First-principles data

Compound	System	Method	Remark	Result
amorphous indium gallium oxide with an atomic In:Ga ratio of 1:1	O atom (bonded to 1 In and 2 Ga; 2.55 Å from the defect) at interstitial H (charge -1; as H on metal; nearest metals Ga at 1.7 Å, In at 2.0 Å, Ga at 2.7 Å, In at 3.3 Å and In at 3.3 Å)	LAK on r2SCAN geometries	such values missed their lab check; a learned potential made the glass; usually not the lowest form at this charge	quadrupole coupling C_Q of ¹⁷O 6.14 MHz
isolated neutral Si–Cr atom pair	lowest electronic state found, relative to the separate atoms	scalar-relativistic r2SCAN	not checked against measurements	interaction energy (0.15 Å apart) 11459.6 eV; interaction energy (0.2 Å apart) 6553.9 eV; interaction energy (0.25 Å apart) 4173.2 eV; interaction energy (0.3 Å apart) 2806.4 eV; interaction energy (0.35 Å apart) 1901.2 eV; interaction energy (0.4 Å apart) 1327.5 eV